DFT results

At the r²SCAN+rVV10 level, the etch step (*Ge)GeF3 + F2(g) → *GeF + GeF4(g) (F2 breaking the last Ge-Ge back bond; once the site has reacted with 2 HF) on H-terminated Ge(111) (one H per surface Ge atom) (A<sub>cell</sub> = 1.25 nm²) (remark: may include the relief of strain in an etched pit) shows a change in the cell's outward dipole (after the step, with any gaseous product gone, from the surface before the step) of 0.42 e Å.
At the r²SCAN+rVV10 level, the reaction Si-H* + Si(NMe2)4 → Si-Si(NMe2)3* + HNMe2 (ligand exchange on a hydrogen-ended surface) on 2×1-reconstructed Si(100) surface with each dimer atom capped by a single hydrogen atom (A<sub>cell</sub> = 1.18 nm²) (remark: the saddle covers only part of the step) shows a change in the cell's outward dipole (at the transition state, from the surface before the step) of 0.52 e Å, a Hirshfeld charge of the reacting H atom (at the transition state) of 0.08 e and a Hirshfeld charge of the reacting N atom (at the transition state) of -0.09 e.